Calculated properties

r2SCAN meta-GGA gives SrPd3O6 (Cmmm) (at 600 K) a 50% thermal conductivity accumulation frequency of 72 cm^-1 and a 90% thermal conductivity accumulation frequency of 241 cm^-1.

r2SCAN meta-GGA gives zinc germanium phosphide (ZnGeP2) (P-4m2) (temp. 300 K) a 50% thermal conductivity accumulation frequency of 65 cm^-1 and a 90% thermal conductivity accumulation frequency of 113 cm^-1.

r2SCAN meta-GGA predicts that ZnMgSi2O6 (C2/c) (temp. 300 K) has a 50% thermal conductivity accumulation frequency of 74 cm^-1 and a 90% thermal conductivity accumulation frequency of 285 cm^-1.

r2SCAN meta-GGA predicts that iridium trifluoride (IrF3) (Fd-3m) (temp. 300 K) has a 50% thermal conductivity accumulation frequency of 45 cm^-1 and a 90% thermal conductivity accumulation frequency of 185 cm^-1.

r2SCAN meta-GGA predicts that SnO2 (Pbcn) (at 300 K) has a 50% thermal conductivity accumulation frequency of 73 cm^-1 and a 90% thermal conductivity accumulation frequency of 177 cm^-1.

r²SCAN+rVV10 predicts that CaAgSb (P63mc) (at 300 K) has a 50% thermal conductivity accumulation frequency of 39 cm^-1 and a 90% thermal conductivity accumulation frequency of 165 cm^-1.

r²SCAN+U predicts that Ca2AlVO5 (Cm) (at 600 K) has a 50% thermal conductivity accumulation frequency of 91 cm^-1 and a 90% thermal conductivity accumulation frequency of 496 cm^-1.

r2SCAN meta-GGA gives CrGaMgS4 (Imma) (temp. 600 K) a 50% thermal conductivity accumulation frequency of 49 cm^-1 and a 90% thermal conductivity accumulation frequency of 160 cm^-1.

r²SCAN+rVV10 gives YAsS3 (Ama2) (temp. 300 K) a 50% thermal conductivity accumulation frequency of 36 cm^-1 and a 90% thermal conductivity accumulation frequency of 141 cm^-1.

r2SCAN meta-GGA gives IrWO6 (P21/c) (at 600 K) a 50% thermal conductivity accumulation frequency of 94 cm^-1 and a 90% thermal conductivity accumulation frequency of 226 cm^-1.

r²SCAN+U gives Ni3Ca2O8 (C2/m) (temp. 300 K) a 50% thermal conductivity accumulation frequency of 87 cm^-1 and a 90% thermal conductivity accumulation frequency of 220 cm^-1.

r2SCAN meta-GGA predicts that MgHgO2 (R-3m) (at 600 K) has a 50% thermal conductivity accumulation frequency of 88 cm^-1 and a 90% thermal conductivity accumulation frequency of 253 cm^-1.